First-principles data

When MgCu6In in Amm2 is calculated with r2SCAN, the reflectance (450 nm) is 49 %, the reflectance (550 nm) is 70 %, the reflectance (633 nm) is 87 % and the reflectance (650 nm) is 88 %.

We ran r2SCAN on Sc3CuGe3 in C2/m and found that its reflectance (450 nm) is 47 %, its reflectance (550 nm) is 47 %, its reflectance (633 nm) is 48 % and its reflectance (650 nm) is 47 %.

When Ca6MgAg5 in P2/m is calculated with r2SCAN, the reflectance (450 nm) is 49 %, the reflectance (550 nm) is 62 %, the reflectance (633 nm) is 67 % and the reflectance (650 nm) is 66 %.

We ran r2SCAN on SmPtSn in P-62m and found that its reflectance (450 nm) is 46 %, its reflectance (550 nm) is 52 %, its reflectance (633 nm) is 51 % and its reflectance (650 nm) is 53 %.

We ran r2SCAN on SrAl2Si2 in P63/mmc and found that its reflectance (450 nm) is 50 %, its reflectance (550 nm) is 44 %, its reflectance (633 nm) is 42 % and its reflectance (650 nm) is 41 %.

We ran r2SCAN on BaRh3Zn2 in P6/mmm and found that its reflectance (450 nm) is 50 %, its reflectance (550 nm) is 59 %, its reflectance (633 nm) is 64 % and its reflectance (650 nm) is 65 %.

We ran r2SCAN on TiIrPtZn in F-43m and found that its reflectance (450 nm) is 45 %, its reflectance (550 nm) is 47 %, its reflectance (633 nm) is 52 % and its reflectance (650 nm) is 52 %.

When AuCu3-type PuPd3 in Pm-3m is calculated with r2SCAN, the reflectance (450 nm) is 51 %, the reflectance (550 nm) is 48 %, the reflectance (633 nm) is 43 % and the reflectance (650 nm) is 42 %.